DFT results

Compound, Symmetry, System, Method, Remark, Result
HfFeRhAl(110) slab, F-43m, thickness t = 8.6 Å, GGA-PBEsol, -, work function 4.45 eV
Ge3C(11-20) slab, R-3m, thickness t = 3.6 Å, HSE06 hybrid DFT, -, electron affinity 4.19 eV
Mg2TeO5, C2/c, -, optB86b-vdW, -, theoretical widest gap near the Fermi level 2.726 eV; theoretical gap between filled and empty levels 2.726 eV
LaNi6Si4, P-6m2, "neutral Ni vacancy defect (12-fold site), pure-element reservoirs, 33-atom supercell", optPBE-vdW, doubtful: it includes the strain energy of another functional's geometry, formation energy 1.32 eV
PtNiCu2Al6(010) slab, Cm, thickness t = 8.3 Å, GGA-PBEsol, -, theoretical band gap 0.00 eV
zinc-blende GaSb, F-43m, "C substitutional on Ga, sublattice concentration 1/16", HSE06 hybrid DFT, doubtful: it includes the strain energy of another functional's geometry, substitution energy 4.74 eV
ordered WSe1.5Te0.5, Pmm2, "neutral Se self-interstitial, supercell size: 24 atoms", B3PW91, -, theoretical widest gap near the Fermi level 1.525 eV; theoretical gap between filled and empty levels 1.525 eV
ordered MgS0.5Te0.5(110) slab, I-42d, thickness t = 8.6 Å, GGA-PBEsol, -, surface energy 0.46 J/m²
TiAu2Cu(110) slab, P4/mmm, thickness t = 4.2 Å, LDA+SOC, doubtful, largest spin moment on one atom 0.732 μB
Ta2NbWS8, P-6m2, -, rVV10, -, density of states within about 0.4 eV of the Fermi level 0.516 states/eV per atom
BaMgTe2O7, Ama2, "Na substitutional on Ba, sublattice concentration 1/4", GGA-PBEsol, -, theoretical widest gap near the Fermi level 2.156 eV; theoretical gap between filled and empty levels 0.000 eV
HMnNiO3, Cmc21, "neutral Mn vacancy, 24-atom cell", r2SCAN0, -, theoretical widest gap near the Fermi level 2.600 eV; theoretical gap between filled and empty levels 2.600 eV; net spin moment of the cell 3 μB; largest spin moment on one atom 3.093 μB
Ti5In2Sb, I4/mmm, -, WC, doubtful: it includes the strain energy of another functional's geometry, formation energy -0.30 eV per atom
AgIn2SbTe2, I-4m2, -, HSE06 hybrid DFT, -, theoretical band gap 0.46 eV
WRh2Co(100) slab, Ama2, thickness t = 8.5 Å, GGA-PBEsol, -, density of states within about 0.2 eV of the Fermi level 0.897 states/eV per atom; spin polarisation near the Fermi level -20.43 %; largest spin moment on one atom 0.965 μB
ZrPd2Al5, -, "film with its surfaces parallel to the (100) planes, with a thickness of about 10 Å, orientation given in the ordered crystal's own axes", BEEF-vdW, -, density of states within about 0.2 eV of the Fermi level 0.380 states/eV per atom